First-principles data

When NaAg3O2 (Ibam) is calculated with r2SCAN, the C11 is 76.5 GPa, the C12 is 59.1 GPa, the C13 is 51.2 GPa, the C22 is 95.9 GPa, the C23 is 65.0 GPa and the C33 is 118 GPa. When orthorhombic Sc2ZrCoCu2Al3 (Amm2, No. 38) is calculated with r2SCAN, the C11 is 156 GPa, the C12 is 95.3 GPa, the C13 is 91.9 GPa, the C22 is 170 GPa, the C23 is 80.3 GPa and the C33 is 170 GPa. We ran r2SCAN on triclinic SrBi7Ti6O24 (P1, No. 1) and found that its C44 is 51.0 GPa, its C55 is 60.3 GPa, its C66 is 63.8 GPa, its C14 is -3.0 GPa, its C15 is -0.4 GPa and its C16 is -6.0 GPa. When orthorhombic SrCa2Pd (Cmcm, No. 63) is calculated with r2SCAN, the C11 is 45.7 GPa, the C12 is 21.9 GPa, the C13 is 21.4 GPa, the C22 is 28.9 GPa, the C23 is 13.4 GPa and the C33 is 34.6 GPa.